Relaxed structures from a DFT study of Ti on Si's site at the threading edge (a-type) dislocation in SiC (P63mc)

They can include metastable forms and reference structures, such as a clean host or a free molecule. Learned potentials proposed many of the starting structures, and made any amorphous part.

The defect in the dipole's cell (C240Si239Ti), relaxed in r2SCAN:
480
Lattice="13.9724 -16.1839 0.0157 16.7774 16.1839 -0.0009 0 0 10.0766" pbc="T T T"
Si 3.011 -3.271 0.006
Si 8.906 -3.334 0.009
Si 11.855 -3.201 0.008
Si 9.949 -0.526 0.008
Si 12.963 -0.446 0.008
Si 16.022 -0.381 0.014
Si 4.047 2.111 0.009
Si 7.647 2.098 0.022
Si 10.847 2.242 0.004
Si 22.557 2.533 0.018
Si 19.817 2.577 0.016
Si 9.008 4.913 0.001
Si 18.183 5.123 0.008
Si 21.184 5.189 0.012
Si 19.652 7.723 0.005
Si 4.81 -0.772 0.076
Si 7.117 -0.805 0.112
Si 19.159 -0.238 0.085
C 14.842 -13.964 1.898
C 10.422 -11.255 1.889
C 13.493 -11.274 1.897
C 16.627 -11.309 1.906
C 8.994 -8.6 1.884
C 12.036 -8.607 1.892
C 15.118 -8.585 1.899
C 18.234 -8.562 1.905
C 21.333 -8.541 1.907
C 7.484 -6.013 1.877
C 10.504 -5.967 1.887
C 13.532 -5.904 1.895
C 16.623 -5.836 1.898
C 22.906 -5.771 1.9
C 19.763 -5.726 1.908
C 5.961 -3.473 1.85
C 8.911 -3.37 1.884
C 3.026 -3.264 1.888
C 11.856 -3.227 1.896
C 14.891 -3.163 1.898
C 24.617 -3.079 1.902
C 18.033 -3.037 1.904
C 21.401 -2.992 1.874
C 7.305 -0.764 1.936
C 4.681 -0.679 1.927
C 1.839 -0.492 1.874
C 10.038 -0.548 1.887
C 12.974 -0.457 1.893
C 15.989 -0.389 1.901
C 26.535 -0.413 1.896
C 29.593 -0.444 1.896
C 23.439 -0.312 1.883
C 19.001 -0.095 1.93
C 4.102 2.101 1.896
C 7.5 2.057 1.904
C 10.772 2.212 1.895
C 28.511 2.25 1.891
C 13.875 2.3 1.886
C 25.485 2.302 1.88
C 16.833 2.416 1.867
C 22.549 2.471 1.866
C 19.738 2.582 1.863
C 5.817 4.818 1.892
C 8.975 4.886 1.901
C 12.101 4.973 1.893
C 15.153 5.043 1.885
C 24.178 5.017 1.882
C 18.159 5.11 1.883
C 21.178 5.133 1.879
C 22.722 7.645 1.879
C 10.471 7.668 1.891
C 13.562 7.7 1.888
C 16.612 7.72 1.885
C 19.652 7.692 1.881
C 21.202 10.215 1.875
C 18.179 10.331 1.884
C 12.058 10.387 1.886
C 15.14 10.378 1.885
C 16.821 13.032 1.886
C 13.767 13.062 1.886
Si 13.208 -14.859 2.526
Si 11.915 -12.162 2.524
Si 15.015 -12.182 2.523
Si 10.496 -9.495 2.524
Si 13.564 -9.493 2.525
Si 16.67 -9.49 2.525
Si 19.788 -9.507 2.524
Si 8.999 -6.866 2.523
Si 5.947 -6.825 2.522
Si 12.031 -6.84 2.524
Si 15.097 -6.781 2.524
Si 18.215 -6.709 2.524
Si 21.328 -6.682 2.528
Si 4.452 -4.251 2.515
Si 7.456 -4.298 2.515
Si 10.425 -4.217 2.522
Si 13.416 -4.118 2.524
Si 16.517 -4.021 2.524
Si 22.984 -3.961 2.536
Si 26.145 -4.008 2.531
Si 19.724 -3.851 2.533
Si 5.983 -1.772 2.511
Si 8.733 -1.627 2.521
Si 3.195 -1.503 2.533
Si 11.575 -1.441 2.521
Si 14.568 -1.373 2.516
Si 24.922 -1.299 2.536
Si 28.007 -1.346 2.529
Si 17.697 -1.224 2.513
Si 5.704 0.982 2.472
Si 9.281 1.172 2.505
Si 2.368 1.257 2.505
Si 12.436 1.319 2.515
Si 15.468 1.393 2.514
Si 26.919 1.358 2.526
Si 23.906 1.474 2.523
Si 18.377 1.57 2.488
Si 4.207 3.917 2.5
Si 7.418 3.895 2.5
Si 10.591 4.017 2.511
Si 13.681 4.091 2.516
Si 25.637 4.072 2.519
Si 16.696 4.174 2.514
Si 22.629 4.18 2.519
Si 19.691 4.264 2.524
Si 8.929 6.722 2.515
Si 24.225 6.75 2.521
Si 12.037 6.776 2.517
Si 15.101 6.814 2.519
Si 18.131 6.841 2.522
Si 21.181 6.839 2.524
Si 19.667 9.413 2.522
Si 10.487 9.485 2.515
Si 13.59 9.485 2.517
Si 16.643 9.472 2.52
Si 15.261 12.148 2.518
Si 18.271 12.079 2.521
Si 17.066 14.806 2.515
Si 21.955 -1.341 2.598
Ti 21.04 1.197 2.579
C 5.961 -1.861 4.328
C 13.258 -14.864 4.425
C 11.939 -12.17 4.42
C 15.035 -12.185 4.423
C 10.505 -9.504 4.415
C 13.574 -9.499 4.421
C 16.677 -9.492 4.427
C 19.791 -9.519 4.433
C 9.002 -6.877 4.407
C 12.03 -6.852 4.416
C 5.945 -6.834 4.403
C 15.094 -6.788 4.424
C 18.218 -6.712 4.431
C 21.329 -6.687 4.435
C 4.446 -4.279 4.388
C 7.457 -4.329 4.392
C 10.421 -4.243 4.405
C 13.395 -4.133 4.419
C 16.498 -4.034 4.429
C 22.983 -3.958 4.447
C 26.167 -4.017 4.431
C 19.734 -3.825 4.438
C 8.76 -1.704 4.401
C 3.238 -1.525 4.408
C 11.531 -1.469 4.415
C 14.509 -1.4 4.414
C 28.066 -1.358 4.422
C 17.607 -1.287 4.405
C 22.007 -1.274 4.352
C 24.991 -1.308 4.42
C 5.651 1.061 4.416
C 9.255 1.173 4.423
C 2.407 1.261 4.415
C 12.378 1.308 4.42
C 26.972 1.347 4.419
C 15.4 1.382 4.418
C 23.971 1.425 4.408
C 18.284 1.599 4.405
C 21.094 1.6 4.435
C 4.211 3.926 4.41
C 7.409 3.868 4.415
C 10.576 4.006 4.416
C 13.658 4.077 4.417
C 25.659 4.057 4.414
C 16.668 4.167 4.412
C 22.654 4.195 4.401
C 19.662 4.275 4.403
C 8.922 6.709 4.418
C 24.231 6.748 4.407
C 12.031 6.766 4.417
C 15.093 6.807 4.413
C 18.122 6.837 4.406
C 21.177 6.834 4.402
C 19.664 9.403 4.4
C 10.488 9.478 4.419
C 13.597 9.477 4.414
C 16.648 9.466 4.408
C 15.286 12.138 4.409
C 18.289 12.069 4.401
C 17.12 14.79 4.411
Si 14.874 -13.97 5.046
Si 10.436 -11.264 5.044
Si 13.508 -11.282 5.043
Si 16.633 -11.313 5.039
Si 8.995 -8.61 5.043
Si 12.039 -8.617 5.043
Si 15.118 -8.593 5.043
Si 18.235 -8.572 5.044
Si 21.332 -8.552 5.046
Si 7.48 -6.034 5.042
Si 10.498 -5.985 5.043
Si 13.521 -5.916 5.043
Si 16.613 -5.847 5.044
Si 19.764 -5.735 5.042
Si 5.956 -3.521 5.046
Si 8.9 -3.427 5.049
Si 3.051 -3.28 5.035
Si 11.825 -3.244 5.043
Si 14.856 -3.175 5.043
Si 18.003 -3.056 5.049
Si 24.654 -3.08 5.046
Si 4.795 -0.698 5.002
Si 12.899 -0.468 5.048
Si 26.608 -0.421 5.044
Si 23.523 -0.325 5.022
Si 7.49 2.014 5.038
Si 4.104 2.114 5.022
Si 10.744 2.207 5.039
Si 28.548 2.241 5.046
Si 13.829 2.288 5.045
Si 25.516 2.289 5.047
Si 22.575 2.446 5.03
Si 19.718 2.551 5.043
Si 5.817 4.805 5.03
Si 8.966 4.863 5.027
Si 12.088 4.963 5.035
Si 15.138 5.037 5.041
Si 24.188 5.008 5.04
Si 18.147 5.103 5.043
Si 21.176 5.11 5.035
Si 22.718 7.632 5.041
Si 10.471 7.657 5.033
Si 13.563 7.693 5.037
Si 16.613 7.713 5.04
Si 19.651 7.681 5.04
Si 21.199 10.199 5.04
Si 18.19 10.323 5.037
Si 12.072 10.379 5.035
Si 15.155 10.371 5.037
Si 16.855 13.023 5.036
Si 13.805 13.057 5.033
Si 22.912 -5.776 5.052
Si 21.424 -2.937 5.06
Si 7.276 -1.03 5.1
Si 9.963 -0.564 5.063
Si 1.917 -0.502 5.056
Si 29.66 -0.452 5.052
Si 15.876 -0.375 5.05
Si 18.695 -0.031 5.099
Si 16.779 2.422 5.061
C 14.864 -13.966 6.94
C 13.502 -11.27 6.933
C 16.626 -11.306 6.935
C 10.435 -11.249 6.93
C 9.004 -8.582 6.923
C 12.039 -8.598 6.93
C 15.116 -8.584 6.936
C 18.234 -8.574 6.942
C 21.333 -8.548 6.945
C 7.486 -6 6.917
C 10.496 -5.949 6.925
C 13.523 -5.897 6.933
C 16.617 -5.844 6.941
C 19.754 -5.739 6.941
C 22.884 -5.74 6.95
C 5.956 -3.499 6.907
C 8.873 -3.352 6.915
C 3.043 -3.278 6.904
C 11.818 -3.22 6.927
C 14.865 -3.162 6.934
C 18.009 -3.063 6.944
C 24.603 -3.065 6.943
C 5.135 -0.783 6.875
C 6.774 -0.808 6.889
C 2.038 -0.507 6.938
C 9.807 -0.55 6.941
C 12.87 -0.465 6.933
C 15.908 -0.404 6.931
C 26.602 -0.419 6.934
C 29.68 -0.45 6.94
C 18.938 -0.295 6.896
C 23.55 -0.335 6.904
C 4.105 2.116 6.925
C 7.582 2.09 6.936
C 10.79 2.229 6.935
C 28.539 2.248 6.935
C 13.868 2.298 6.935
C 25.514 2.301 6.931
C 16.853 2.377 6.941
C 22.625 2.546 6.897
C 19.728 2.588 6.911
C 5.828 4.798 6.931
C 8.992 4.901 6.923
C 12.106 4.986 6.928
C 15.159 5.039 6.928
C 18.154 5.124 6.92
C 24.202 5.052 6.919
C 21.179 5.173 6.904
C 10.47 7.681 6.929
C 13.566 7.707 6.927
C 16.613 7.729 6.922
C 19.647 7.711 6.915
C 22.723 7.669 6.917
C 21.198 10.223 6.913
C 18.184 10.339 6.917
C 12.056 10.397 6.929
C 15.147 10.387 6.924
C 16.849 13.034 6.919
C 13.782 13.067 6.922
C 21.316 -2.871 6.956
Si 4.582 -2.492 7.546
Si 22.325 0.849 7.537
Si 16.519 -13.109 7.568
Si 13.353 -13.048 7.566
Si 11.986 -10.37 7.564
Si 15.08 -10.388 7.564
Si 18.226 -10.43 7.565
Si 8.958 -10.317 7.565
Si 7.488 -7.715 7.564
Si 10.519 -7.706 7.564
Si 13.565 -7.69 7.563
Si 16.661 -7.667 7.564
Si 19.776 -7.61 7.564
Si 5.958 -5.183 7.564
Si 8.963 -5.098 7.567
Si 11.968 -5.005 7.563
Si 15.025 -4.963 7.563
Si 18.137 -4.882 7.563
Si 24.491 -4.865 7.564
Si 21.315 -4.778 7.563
Si 7.345 -2.548 7.57
Si 10.248 -2.332 7.564
Si 13.258 -2.255 7.562
Si 16.332 -2.194 7.563
Si 26.259 -2.19 7.564
Si 19.515 -2.059 7.558
Si 23.08 -2.078 7.56
Si 3.758 0.342 7.566
Si 8.089 0.337 7.586
Si 0.561 0.447 7.559
Si 11.232 0.453 7.57
Si 14.288 0.52 7.571
Si 25.157 0.538 7.56
Si 28.209 0.48 7.568
Si 17.281 0.617 7.583
Si 20.111 0.911 7.558
Si 5.836 2.927 7.568
Si 9.121 3.092 7.558
Si 12.273 3.195 7.562
Si 27.068 3.171 7.566
Si 15.309 3.267 7.572
Si 24.121 3.322 7.563
Si 18.246 3.398 7.572
Si 21.191 3.48 7.558
Si 7.386 5.774 7.552
Si 10.518 5.861 7.554
Si 13.611 5.922 7.559
Si 16.64 5.979 7.563
Si 19.658 5.996 7.563
Si 22.712 5.955 7.563
Si 21.189 8.511 7.561
Si 8.905 8.593 7.554
Si 12.021 8.598 7.555
Si 15.098 8.616 7.558
Si 18.143 8.595 7.559
Si 19.73 11.161 7.557
Si 13.636 11.288 7.554
Si 16.706 11.265 7.555
Si 18.426 13.903 7.555
Si 15.383 13.962 7.552
C 8.947 -10.312 9.447
C 7.491 -7.698 9.443
C 5.962 -5.151 9.435
C 8.981 -5.08 9.449
C 4.525 -2.476 9.429
C 7.403 -2.505 9.435
C 3.569 0.37 9.434
C 8.288 0.377 9.442
C 20.408 0.895 9.442
C 22.038 0.856 9.431
C 15.355 3.281 9.45
C 24.088 3.323 9.433
C 18.291 3.397 9.433
C 21.198 3.528 9.421
C 16.653 5.983 9.447
C 19.661 6.014 9.44
C 22.717 5.974 9.439
C 21.194 8.525 9.442
C 18.139 8.604 9.446
C 19.716 11.168 9.446
C 13.617 11.295 9.45
C 16.688 11.275 9.449
C 18.375 13.915 9.446
C 15.334 13.969 9.448
C 14.435 -15.724 9.458
C 16.49 -13.099 9.471
C 13.316 -13.038 9.461
C 11.973 -10.361 9.456
C 15.069 -10.38 9.465
C 18.226 -10.429 9.472
C 10.521 -7.697 9.452
C 13.567 -7.678 9.46
C 16.666 -7.66 9.466
C 19.776 -7.6 9.471
C 22.877 -7.586 9.472
C 11.985 -4.988 9.458
C 15.043 -4.948 9.461
C 18.151 -4.869 9.467
C 24.477 -4.859 9.466
C 21.315 -4.781 9.465
C 10.3 -2.306 9.453
C 13.311 -2.238 9.459
C 16.387 -2.178 9.465
C 26.21 -2.186 9.465
C 23.027 -2.087 9.465
C 19.578 -2.049 9.485
C 11.345 0.475 9.451
C 14.389 0.534 9.458
C 25.03 0.547 9.455
C 28.126 0.488 9.46
C 17.444 0.615 9.454
C 5.841 2.888 9.466
C 9.155 3.109 9.465
C 12.315 3.211 9.458
C 27.031 3.183 9.452
C 7.388 5.777 9.459
C 10.529 5.872 9.458
C 13.624 5.932 9.453
C 12.018 8.606 9.453
C 15.095 8.623 9.45
Si 14.812 -13.961 10.085
Si 13.48 -11.264 10.083
Si 16.609 -11.301 10.086
Si 10.413 -11.24 10.082
Si 8.994 -8.576 10.082
Si 12.033 -8.591 10.082
Si 15.111 -8.577 10.082
Si 18.232 -8.57 10.082
Si 21.332 -8.542 10.085
Si 7.485 -5.979 10.082
Si 10.504 -5.942 10.082
Si 13.533 -5.885 10.081
Si 16.625 -5.832 10.08
Si 19.754 -5.741 10.082
Si 22.887 -5.742 10.077
Si 5.956 -3.435 10.065
Si 14.901 -3.144 10.082
Si 24.578 -3.053 10.08
Si 18.043 -3.042 10.081
Si 21.323 -2.919 10.055
Si 1.906 -0.496 10.068
Si 26.501 -0.405 10.083
Si 29.596 -0.44 10.086
Si 23.345 -0.29 10.076
Si 13.93 2.312 10.079
Si 25.454 2.316 10.077
Si 28.486 2.256 10.083
Si 16.927 2.391 10.07
Si 5.827 4.797 10.069
Si 12.128 4.997 10.077
Si 24.18 5.047 10.084
Si 15.183 5.051 10.078
Si 10.477 7.688 10.072
Si 13.571 7.716 10.075
Si 16.619 7.732 10.079
Si 22.726 7.679 10.081
Si 21.202 10.243 10.079
Si 18.174 10.343 10.079
Si 12.048 10.406 10.07
Si 15.137 10.394 10.075
Si 16.813 13.045 10.076
Si 13.749 13.078 10.071

The defect in the dipole's cell (C240Si239Ti), relaxed in r2SCAN:
480
Lattice="13.9724 -16.1839 0.0157 16.7774 16.1839 -0.0009 0 0 10.0766" pbc="T T T"
Si 13.483 -11.263 0.012
Si 10.419 -11.238 0.014
Si 8.999 -8.57 0.011
Si 7.486 -5.976 0.008
Si 3.009 -3.27 0.008
Si 8.904 -3.332 0.009
Si 24.578 -3.057 0.016
Si 9.945 -0.525 0.006
Si 26.501 -0.405 0.021
Si 29.595 -0.44 0.016
Si 19.158 -0.248 0.031
Si 4.048 2.111 0.012
Si 7.646 2.098 0.022
Si 25.462 2.313 0.017
Si 28.489 2.256 0.015
Si 22.563 2.553 0.044
Si 24.189 5.058 0.013
Si 21.185 5.197 0.012
Si 22.728 7.683 0.008
Si 21.201 10.245 0.004
Si 18.171 10.345 0.002
Si 16.811 13.046 0.003
Si 13.746 13.078 0.001
Si 4.807 -0.773 0.078
Si 7.113 -0.803 0.112
Si 23.344 -0.303 0.072
C 19.722 2.594 1.821
C 14.845 -13.965 1.903
C 10.428 -11.252 1.898
C 13.496 -11.274 1.902
C 16.629 -11.309 1.909
C 9.001 -8.592 1.889
C 12.039 -8.606 1.896
C 15.119 -8.586 1.901
C 18.235 -8.562 1.906
C 21.332 -8.541 1.909
C 7.485 -6.01 1.879
C 10.506 -5.963 1.889
C 13.532 -5.904 1.895
C 16.622 -5.841 1.896
C 22.901 -5.762 1.907
C 19.763 -5.724 1.91
C 5.959 -3.472 1.851
C 8.909 -3.367 1.885
C 3.024 -3.264 1.889
C 11.854 -3.225 1.894
C 14.888 -3.164 1.893
C 18.026 -3.051 1.893
C 24.619 -3.084 1.912
C 21.39 -2.945 1.893
C 7.3 -0.762 1.937
C 4.678 -0.68 1.928
C 1.838 -0.493 1.878
C 10.033 -0.546 1.885
C 12.967 -0.456 1.886
C 15.974 -0.39 1.885
C 26.538 -0.414 1.908
C 29.593 -0.444 1.903
C 23.455 -0.32 1.941
C 18.962 -0.12 1.856
C 4.104 2.1 1.898
C 7.502 2.058 1.903
C 10.772 2.213 1.891
C 13.876 2.299 1.877
C 25.491 2.304 1.896
C 28.514 2.251 1.9
C 16.848 2.405 1.854
C 22.61 2.514 1.902
C 5.818 4.817 1.894
C 8.975 4.885 1.9
C 12.1 4.973 1.889
C 15.154 5.039 1.877
C 24.2 5.036 1.889
C 18.147 5.119 1.867
C 21.185 5.139 1.884
C 22.726 7.649 1.883
C 10.47 7.669 1.892
C 13.562 7.698 1.886
C 16.608 7.722 1.88
C 19.651 7.694 1.88
C 21.201 10.216 1.877
C 18.178 10.332 1.884
C 12.057 10.383 1.89
C 15.138 10.378 1.886
C 16.819 13.032 1.889
C 13.766 13.062 1.892
Si 13.21 -14.859 2.533
Si 11.921 -12.162 2.532
Si 15.018 -12.182 2.527
Si 10.501 -9.492 2.53
Si 13.567 -9.493 2.529
Si 16.672 -9.491 2.527
Si 19.789 -9.508 2.526
Si 9.003 -6.858 2.527
Si 5.948 -6.819 2.526
Si 12.032 -6.838 2.526
Si 15.097 -6.783 2.524
Si 18.217 -6.709 2.526
Si 21.328 -6.68 2.531
Si 7.456 -4.295 2.517
Si 4.451 -4.25 2.517
Si 10.424 -4.213 2.522
Si 13.413 -4.119 2.521
Si 16.514 -4.03 2.519
Si 26.143 -4.012 2.538
Si 19.728 -3.843 2.537
Si 5.979 -1.772 2.512
Si 8.729 -1.624 2.521
Si 3.192 -1.503 2.536
Si 11.569 -1.439 2.517
Si 14.557 -1.375 2.506
Si 28.007 -1.347 2.539
Si 17.678 -1.247 2.476
Si 5.708 0.979 2.473
Si 9.28 1.173 2.503
Si 2.37 1.256 2.508
Si 12.435 1.319 2.508
Si 15.47 1.391 2.497
Si 26.925 1.357 2.539
Si 18.395 1.535 2.461
Si 4.208 3.916 2.502
Si 7.418 3.895 2.5
Si 10.59 4.017 2.508
Si 13.679 4.09 2.509
Si 25.65 4.072 2.534
Si 16.694 4.165 2.502
Si 19.671 4.303 2.513
Si 8.928 6.722 2.516
Si 12.035 6.775 2.516
Si 15.099 6.812 2.515
Si 18.125 6.85 2.517
Si 24.237 6.768 2.531
Si 21.182 6.851 2.527
Si 19.666 9.417 2.523
Si 10.483 9.488 2.519
Si 13.588 9.483 2.518
Si 16.639 9.475 2.52
Si 15.259 12.148 2.521
Si 18.269 12.08 2.523
Si 17.065 14.806 2.52
Si 22.975 -3.94 2.55
Si 24.927 -1.312 2.56
Si 23.934 1.449 2.558
Si 21.113 1.827 2.646
Si 22.667 4.246 2.556
Si 21.901 -1.259 2.664
C 5.958 -1.862 4.329
C 13.26 -14.865 4.432
C 11.942 -12.169 4.427
C 15.036 -12.186 4.427
C 10.508 -9.502 4.421
C 13.575 -9.5 4.424
C 16.677 -9.493 4.429
C 19.791 -9.522 4.435
C 9.004 -6.871 4.41
C 12.03 -6.851 4.417
C 5.945 -6.83 4.406
C 15.093 -6.791 4.424
C 18.218 -6.715 4.433
C 21.328 -6.693 4.438
C 4.444 -4.278 4.389
C 7.456 -4.327 4.393
C 10.418 -4.24 4.405
C 13.391 -4.135 4.416
C 16.493 -4.042 4.424
C 26.169 -4.024 4.438
C 19.734 -3.832 4.441
C 8.754 -1.702 4.401
C 3.236 -1.525 4.41
C 11.524 -1.468 4.411
C 14.496 -1.404 4.404
C 28.068 -1.359 4.432
C 17.59 -1.307 4.372
C 21.981 -1.29 4.408
C 25 -1.319 4.433
C 5.654 1.058 4.417
C 9.254 1.174 4.421
C 2.408 1.26 4.419
C 12.379 1.307 4.413
C 26.975 1.346 4.432
C 15.403 1.381 4.402
C 23.977 1.416 4.431
C 18.306 1.578 4.375
C 21.12 1.688 4.386
C 4.212 3.924 4.412
C 7.409 3.867 4.415
C 10.575 4.005 4.413
C 13.658 4.075 4.409
C 25.663 4.059 4.428
C 16.671 4.163 4.4
C 22.675 4.222 4.423
C 19.651 4.293 4.389
C 8.922 6.706 4.419
C 12.032 6.762 4.415
C 15.094 6.804 4.409
C 18.117 6.846 4.4
C 21.177 6.841 4.404
C 24.24 6.762 4.416
C 19.663 9.406 4.4
C 10.491 9.469 4.423
C 13.598 9.473 4.415
C 16.646 9.469 4.407
C 15.285 12.138 4.413
C 18.288 12.07 4.403
C 17.119 14.79 4.415
C 22.988 -3.981 4.458
Si 13.51 -11.282 5.048
Si 16.634 -11.314 5.042
Si 9.002 -8.601 5.05
Si 12.042 -8.616 5.047
Si 15.119 -8.594 5.045
Si 18.236 -8.573 5.045
Si 21.331 -8.554 5.047
Si 7.481 -6.03 5.045
Si 10.499 -5.981 5.046
Si 13.521 -5.917 5.043
Si 16.612 -5.852 5.043
Si 19.765 -5.736 5.043
Si 5.954 -3.52 5.048
Si 8.897 -3.423 5.049
Si 3.049 -3.28 5.037
Si 11.822 -3.243 5.041
Si 14.853 -3.179 5.038
Si 18.004 -3.07 5.038
Si 4.792 -0.699 5.003
Si 12.89 -0.469 5.043
Si 15.857 -0.377 5.036
Si 23.504 -0.356 5.036
Si 7.49 2.015 5.038
Si 4.104 2.112 5.024
Si 10.743 2.207 5.035
Si 13.829 2.288 5.035
Si 16.788 2.414 5.037
Si 22.596 2.452 5.047
Si 19.721 2.562 5.018
Si 5.817 4.804 5.031
Si 8.965 4.863 5.027
Si 12.088 4.961 5.032
Si 15.138 5.033 5.033
Si 18.14 5.115 5.034
Si 21.177 5.116 5.038
Si 22.72 7.637 5.045
Si 10.472 7.653 5.034
Si 13.563 7.69 5.035
Si 16.608 7.718 5.036
Si 19.649 7.686 5.039
Si 21.198 10.202 5.042
Si 18.187 10.325 5.037
Si 12.072 10.374 5.039
Si 15.152 10.372 5.038
Si 16.852 13.024 5.039
Si 13.802 13.056 5.039
Si 14.875 -13.971 5.051
Si 10.441 -11.263 5.053
Si 22.916 -5.785 5.055
Si 24.653 -3.089 5.056
Si 21.445 -2.939 5.064
Si 7.27 -1.024 5.099
Si 9.958 -0.563 5.062
Si 1.915 -0.502 5.06
Si 29.659 -0.453 5.059
Si 26.605 -0.427 5.057
Si 18.65 -0.06 5.081
Si 28.549 2.24 5.055
Si 25.518 2.286 5.063
Si 24.203 5.025 5.059
C 14.865 -13.966 6.946
C 13.504 -11.27 6.938
C 16.627 -11.307 6.938
C 10.44 -11.246 6.939
C 9.008 -8.576 6.929
C 12.041 -8.596 6.934
C 15.117 -8.586 6.938
C 18.235 -8.576 6.944
C 21.332 -8.552 6.947
C 7.485 -5.998 6.919
C 10.497 -5.946 6.927
C 13.523 -5.897 6.933
C 16.615 -5.847 6.939
C 19.754 -5.744 6.944
C 5.954 -3.498 6.909
C 8.871 -3.351 6.915
C 3.041 -3.278 6.906
C 11.815 -3.219 6.925
C 14.861 -3.165 6.928
C 18.004 -3.07 6.933
C 5.132 -0.783 6.877
C 6.771 -0.808 6.89
C 2.038 -0.507 6.942
C 9.8 -0.55 6.939
C 12.858 -0.466 6.928
C 15.882 -0.407 6.916
C 23.617 -0.405 6.892
C 26.611 -0.417 6.949
C 29.683 -0.449 6.947
C 18.875 -0.315 6.871
C 4.106 2.115 6.928
C 7.58 2.089 6.936
C 10.787 2.228 6.931
C 28.541 2.249 6.944
C 13.863 2.296 6.925
C 25.516 2.303 6.948
C 16.846 2.375 6.917
C 19.71 2.623 6.879
C 22.627 2.581 6.897
C 5.828 4.796 6.932
C 8.991 4.899 6.923
C 12.104 4.984 6.924
C 15.157 5.038 6.92
C 18.145 5.136 6.911
C 24.213 5.061 6.936
C 21.175 5.178 6.908
C 10.469 7.677 6.93
C 13.566 7.704 6.926
C 16.608 7.734 6.919
C 19.645 7.715 6.914
C 22.723 7.671 6.92
C 21.197 10.225 6.915
C 18.182 10.341 6.917
C 12.058 10.388 6.933
C 15.145 10.388 6.925
C 16.848 13.035 6.922
C 13.781 13.066 6.928
C 22.884 -5.75 6.956
C 24.61 -3.09 6.954
C 21.321 -2.887 6.964
Si 4.579 -2.491 7.548
Si 19.516 -2.077 7.545
Si 20.028 0.922 7.458
Si 16.519 -13.109 7.572
Si 13.355 -13.048 7.573
Si 11.99 -10.368 7.57
Si 15.082 -10.389 7.567
Si 18.227 -10.431 7.567
Si 8.968 -10.31 7.575
Si 7.49 -7.713 7.567
Si 10.524 -7.701 7.568
Si 13.568 -7.689 7.565
Si 16.662 -7.67 7.564
Si 19.777 -7.612 7.566
Si 5.957 -5.181 7.566
Si 8.963 -5.096 7.569
Si 11.969 -5.004 7.563
Si 15.025 -4.965 7.56
Si 18.137 -4.888 7.559
Si 24.493 -4.88 7.572
Si 21.316 -4.782 7.571
Si 7.342 -2.546 7.57
Si 10.245 -2.33 7.563
Si 13.255 -2.256 7.558
Si 16.328 -2.197 7.555
Si 26.256 -2.192 7.572
Si 23.093 -2.098 7.572
Si 3.756 0.342 7.568
Si 8.085 0.337 7.586
Si 0.561 0.447 7.564
Si 11.224 0.453 7.566
Si 14.273 0.518 7.562
Si 25.152 0.527 7.575
Si 28.212 0.48 7.577
Si 17.248 0.615 7.567
Si 5.835 2.927 7.57
Si 9.119 3.092 7.556
Si 12.269 3.194 7.556
Si 27.071 3.173 7.576
Si 15.303 3.265 7.557
Si 24.125 3.327 7.578
Si 18.225 3.411 7.55
Si 21.188 3.478 7.553
Si 7.385 5.773 7.553
Si 10.517 5.859 7.553
Si 13.608 5.92 7.554
Si 16.631 5.986 7.555
Si 19.654 6 7.56
Si 22.714 5.958 7.567
Si 21.188 8.513 7.562
Si 8.904 8.59 7.557
Si 12.02 8.593 7.556
Si 15.094 8.618 7.557
Si 18.14 8.598 7.557
Si 19.728 11.162 7.558
Si 13.633 11.287 7.557
Si 16.703 11.267 7.557
Si 18.424 13.904 7.557
Si 15.381 13.962 7.557
Ti 22.304 0.802 7.696
C 7.493 -7.696 9.447
C 5.962 -5.15 9.437
C 4.523 -2.477 9.431
C 7.401 -2.504 9.436
C 3.567 0.37 9.437
C 8.285 0.377 9.442
C 11.34 0.475 9.447
C 14.382 0.534 9.448
C 17.431 0.615 9.429
C 20.439 0.883 9.371
C 15.354 3.279 9.437
C 18.286 3.396 9.413
C 21.201 3.532 9.421
C 13.623 5.931 9.448
C 16.649 5.984 9.439
C 19.66 6.015 9.439
C 22.719 5.977 9.445
C 21.194 8.525 9.443
C 15.092 8.623 9.449
C 18.137 8.604 9.445
C 19.714 11.168 9.447
C 18.374 13.915 9.449
C 14.435 -15.724 9.463
C 16.491 -13.1 9.475
C 13.318 -13.037 9.468
C 11.976 -10.359 9.463
C 15.071 -10.38 9.469
C 18.227 -10.43 9.474
C 8.955 -10.306 9.456
C 10.525 -7.693 9.456
C 13.569 -7.678 9.462
C 16.666 -7.661 9.467
C 19.776 -7.601 9.473
C 22.877 -7.587 9.476
C 8.981 -5.078 9.451
C 11.986 -4.986 9.457
C 15.043 -4.949 9.459
C 18.151 -4.872 9.462
C 24.476 -4.863 9.473
C 21.315 -4.779 9.476
C 10.298 -2.305 9.452
C 13.309 -2.237 9.455
C 16.384 -2.179 9.456
C 26.207 -2.186 9.473
C 19.575 -2.053 9.466
C 23.026 -2.086 9.485
C 25.025 0.549 9.482
C 28.126 0.49 9.469
C 5.841 2.887 9.467
C 9.154 3.109 9.464
C 12.313 3.21 9.452
C 27.033 3.185 9.462
C 24.092 3.328 9.454
C 7.387 5.776 9.46
C 10.529 5.871 9.457
C 12.017 8.604 9.455
C 13.615 11.295 9.454
C 16.686 11.275 9.451
C 15.332 13.97 9.453
C 22 0.85 9.668
Si 19.813 2.57 10.034
Si 14.814 -13.961 10.09
Si 16.611 -11.301 10.089
Si 12.036 -8.589 10.086
Si 15.113 -8.578 10.084
Si 18.234 -8.57 10.084
Si 21.333 -8.542 10.088
Si 10.505 -5.938 10.084
Si 13.534 -5.885 10.081
Si 16.626 -5.834 10.078
Si 19.755 -5.741 10.086
Si 22.885 -5.741 10.086
Si 5.954 -3.434 10.066
Si 11.853 -3.199 10.083
Si 14.899 -3.145 10.076
Si 18.041 -3.046 10.072
Si 21.325 -2.913 10.073
Si 1.905 -0.496 10.071
Si 12.957 -0.446 10.078
Si 16.014 -0.383 10.076
Si 10.845 2.242 10.077
Si 13.927 2.311 10.069
Si 16.922 2.386 10.056
Si 5.828 4.796 10.071
Si 9.007 4.912 10.077
Si 12.126 4.996 10.073
Si 15.18 5.049 10.069
Si 18.178 5.125 10.069
Si 10.475 7.687 10.073
Si 13.569 7.714 10.073
Si 16.615 7.734 10.075
Si 19.65 7.727 10.081
Si 12.046 10.404 10.075
Si 15.134 10.394 10.076
